Computed values

At the PET-OMat-S (machine-learned potential) level, Ti6HfNb2In3 (Cmmm, #65) (under biaxial strain of +1.2% in the (001) plane) (remark: without LO-TO splitting) shows an ω_max(Γ) of 232 cm^-1.
According to vdW-DF2, Mg3PBr3 (Pm, #6) (remark: without LO-TO splitting) has an ω_max(Γ) of 410 cm^-1.
According to rVV10, 1T-TiS2 (uniaxial [11-20] strain of -2%) (remark: without LO-TO splitting) has an ω_max(Γ) of 355 cm^-1.
According to HSE06, CsMgBr3 (P63/mmc, #194) (remark: without LO-TO splitting) has an ω_max(Γ) of 321 cm^-1.
According to PBEsol, Zr8Fe3Ge (P422, #89) (remark: without LO-TO splitting) has an ω_max(Γ) of 243 cm^-1.
According to HSE06, YPd2Al (P63/mmc, #194) (remark: without LO-TO splitting) has an ω_max(Γ) of 281 cm^-1.
According to Stillinger-Weber (force field), Hg2ZnSe3 (P3m1, #156) (P = 2 GPa) (remark: without LO-TO splitting) has an ω_max(Γ) of 324 cm^-1.
At the MACE-MPA-0 (machine-learned potential) level, Y2RuNiZn (Imm2, #44) (under biaxial strain of -2% in the (001) plane) (remark: without LO-TO splitting) shows an ω_max(Γ) of 197 cm^-1.
At the PBEsol level, NiCu3 (Pm-3m, #221) (lattice parameters set to NiPt3 values) (remark: without LO-TO splitting) shows an ω_max(Γ) of 135 cm^-1.
According to PBEsol, NbNi2Al3 (P4/mmm, #123) (remark: without LO-TO splitting) has an ω_max(Γ) of 361 cm^-1.
At the HSE06+D3(BJ) level, HfTiTe4 (P2/m) (at 6 GPa) (remark: without LO-TO splitting) shows an ω_max(Γ) of 307 cm^-1.
At the HSE06 level, CaY2InS (P4/mmm) (remark: without LO-TO splitting) shows an ω_max(Γ) of 426 cm^-1.
At the MACE-MPA-0 (machine-learned potential) level, Mn4Al3Si (P4/mmm, #123) (under biaxial strain of +2.25% in the (001) plane) (remark: without LO-TO splitting) shows an ω_max(Γ) of 271 cm^-1.
At the PBEsol level, PbGe2SSeTe (I4mm, #107) (remark: without LO-TO splitting) shows an ω_max(Γ) of 222 cm^-1.
At the CHGNet 0.3.0+D3(BJ) (machine-learned potential) level, CuSeO3 (P-1, #2) (P = 8 GPa) (remark: not the ground state; without LO-TO splitting) shows an ω_max(Γ) of 792 cm^-1.
According to optPBE-vdW, CaPb2SnTe4 (P2/m) (remark: without LO-TO splitting) has an ω_max(Γ) of 161 cm^-1.